| formula | system | functional | remark | CQ(³⁹K) [MHz] | spin-up minus spin-down electron count in the atom's Voronoi cell [electrons] |
|---|---|---|---|---|---|
| α-quartz SiO₂ | Ge incorporated on the Si sublattice neighboring K at an interstitial site, charge 0, spin 1/2, about C1 symmetry, nucleus: K with 8 O at 2.43 to 2.88 Å, part of the defect, 3.09 Å from the atom with the most spin | DD-PBE0 on HSE06 geometries | this charge is never the stable one | -4.77 | 0.001 |